First-principles data

Q: What does r²SCAN+D3(BJ) give for the neutral As vacancy (site 2 of 5) in rhombohedral In7P2As5 (R3m) (42-atom simulation cell) (remark: doubtful)?
A: The total spin magnetic moment of the cell is 0.989 μ_B.

Task: estimate the DFT (PBE) result for Se incorporated on the Cl sublattice in CdCl2-type nickel chloride (R-3m) (12.5% Se-doped, under -4.5% (0001) epitaxial strain).
Answer: total spin magnetic moment of the cell 7 μ_B and largest local magnetic moment (spin contribution) 1.433 μ_B

Q: What does DFT-LDA give for F incorporated on the O sublattice (next to 2 Zn) in orthorhombic Sn3ZnO4 (Pmm2) (1/16 substitution) (remark: doubtful)?
A: The total spin magnetic moment of the cell is 0.362 μ_B and the largest local magnetic moment (spin contribution) is 0.062 μ_B.

Q: What does DFT (PBE) give for vanadium incorporated on the Hf sublattice in tetragonal HfSnO4 (I41/amd) (1/4 substitution)?
A: The total spin magnetic moment of the cell is 1 μ_B and the largest local magnetic moment (spin contribution) is 0.770 μ_B.

Task: estimate the vdW-DF-cx result for Bi incorporated on the Hf sublattice (8-fold site) in orthorhombic Hf3TiO8 (Fmm2) (1/6 substitution) (remark: doubtful: the moment doesn't fit the electron count, so bands are partly filled on this k-mesh).
Answer: total spin magnetic moment of the cell 0.551 μ_B and largest local magnetic moment (spin contribution) 0.087 μ_B

Task: estimate the SCAN result for Hg incorporated on the Y sublattice in rhombohedral YAlN2 (R-3m) (1/7 substitution).
Answer: total spin magnetic moment of the cell 1 μ_B and largest local magnetic moment (spin contribution) 0.111 μ_B

Q: What does vdW-DF-C09 give for neutral Ni on the Na site (site 2 of 2) in monoclinic Na2NiTiO4 (P2/m) (32-atom simulation cell)?
A: The total spin magnetic moment of the cell is 9 μ_B.

Q: What does rVV10 give for the neutral N vacancy in r-boron nitride (R3m) (50-atom simulation cell)?
A: The total spin magnetic moment of the cell is 1 μ_B and the largest local magnetic moment (spin contribution) is 0.047 μ_B.

Task: estimate the DFT-LDA result for La incorporated on the Zr sublattice in monoclinic zirconia (1/8 substitution).
Answer: total spin magnetic moment of the cell 0.992 μ_B and largest local magnetic moment (spin contribution) 0.139 μ_B

Q: What does PBE0 give for K incorporated on the Ba sublattice (9-fold site) in orthorhombic Ba4Ti2PtO10 (Cmce) (1/8 substitution) (remark: doubtful)?
A: The total spin magnetic moment of the cell is 0.000 μ_B and the largest local magnetic moment (spin contribution) is 0.168 μ_B.

Q: What does r2SCAN meta-GGA give for S incorporated on the I sublattice in scheelite-type KO4I (1/4 substitution)?
A: The total spin magnetic moment of the cell is 1 μ_B and the largest local magnetic moment (spin contribution) is 0.225 μ_B.

Task: estimate the PBE+D3(BJ) result for P incorporated on the S sublattice (site 1 of 4) in hexagonal gallium(II) sulfide (GaS) (P63mc) (1/24 substitution) (remark: doubtful).
Answer: total spin magnetic moment of the cell 0.125 μ_B and largest local magnetic moment (spin contribution) 0.029 μ_B

Task: estimate the DFT-LDA result for In incorporated on the Mg sublattice in tetragonal MgNi2O4 (I41/a) (1/4 substitution).
Answer: total spin magnetic moment of the cell 8.916 μ_B and largest local magnetic moment (spin contribution) 0.869 μ_B

Task: estimate the optB88-vdW result for Fe substituting for Ge in rutile GeO2 (P42/mnm) (1 in 8).
Answer: total spin magnetic moment of the cell 1.999 μ_B and largest local magnetic moment (spin contribution) 1.571 μ_B

Q: What does DFT (PBEsol) give for Cd substituting for Fe in KFeSe2 (C2/c) (1 in 8)?
A: The total spin magnetic moment of the cell is 4.014 μ_B and the largest local magnetic moment (spin contribution) is 2.871 μ_B.

Task: estimate the DFT (PBEsol) result for Te substituting for P (site 1 of 2) in Al3AsP2 (P3m1) (1 in 18) (remark: doubtful).
Answer: total spin magnetic moment of the cell 0.234 μ_B and largest local magnetic moment (spin contribution) 0.003 μ_B